Calculated properties

Sn2TeBr2 (R-3m)
functional: r²SCAN+rVV10
ρ: 5.27 g/cm^3
energy relative to competing phases: 53 meV per atom
cohesive energy Ec: 3.04 eV/atom

Nb2Co2InSb (P-4m2)
functional: r²SCAN+rVV10
ρ: 8.70 g/cm^3
energy relative to competing phases: -4 meV per atom
cohesive energy Ec: 5.09 eV/atom

BiAl3S3 (R3m)
functional: r²SCAN+rVV10
ρ: 3.88 g/cm^3
energy relative to competing phases: 100 meV per atom
cohesive energy Ec: 4.08 eV/atom

NdIrTe (F-43m)
functional: r²SCAN+rVV10
ρ: 10.52 g/cm^3
energy relative to competing phases: 285 meV per atom

Zn₂P₂Se₆ (R3̄)
functional: r²SCAN+rVV10
ρ: 4.86 g/cm^3
energy relative to competing phases: -14 meV per atom
cohesive energy Ec: 3.05 eV/atom

Ag₃Cd₃Ga₁₁Te₂₀ (R3)
functional: r²SCAN+rVV10
ρ: 5.87 g/cm^3
energy relative to competing phases: 40 meV per atom
cohesive energy Ec: 2.97 eV/atom

ordered Ga₀.₇₅Al₀.₂₅ (P4₂/mnm)
functional: r2SCAN
ρ: 4.79 g/cm^3
energy relative to competing phases: 218 meV per atom
cohesive energy Ec: 2.81 eV/atom
N(EF): 0.37 per eV per atom

Cu₂MgMn₃O₈ (R3̄m)
functional: r²SCAN+U
ρ: 5.17 g/cm^3
N(EF): 0.116 per eV per atom

Li₂SnWN₄ (Pmn2₁)
functional: r2SCAN
ρ: 6.05 g/cm^3
cohesive energy Ec: 4.72 eV/atom

2H-MoSe₂
functional: r²SCAN+D4
ρ: 6.68 g/cm^3
energy relative to competing phases: -235 meV per atom
lab value: density 6.9806 g/cm³ (hexagonal, single crystal)

Mo₄N₂H (P3̄m1)
functional: r2SCAN
ρ: 9.36 g/cm^3
energy relative to competing phases: 8 meV per atom
cohesive energy Ec: 5.27 eV/atom
N(EF): 0.35 per eV per atom

Na₅Ca₂N (R3̄m)
functional: r²SCAN+rVV10
ρ: 1.39 g/cm^3
energy relative to competing phases: 8 meV per atom
cohesive energy Ec: 2.20 eV/atom
N(EF): 0.39 per eV per atom

Cu₃TaTe₃S (R3m)
functional: r²SCAN+rVV10
ρ: 6.70 g/cm^3
energy relative to competing phases: 18 meV per atom
cohesive energy Ec: 4.31 eV/atom

HfTi₂Nb₄Mo (R3m)
functional: r2SCAN
ρ: 8.63 g/cm^3
energy relative to competing phases: 40 meV per atom
cohesive energy Ec: 5.88 eV/atom
N(EF): 1.28 per eV per atom

HfSbTe (P4/nmm)
functional: r²SCAN+D4
ρ: 9.52 g/cm^3
energy relative to competing phases: 208 meV per atom
N(EF): 0.43 per eV per atom

TlBiS₂ (R3̄m)
functional: r2SCAN
ρ: 7.26 g/cm^3
energy relative to competing phases: -19 meV per atom
cohesive energy Ec: 3.06 eV/atom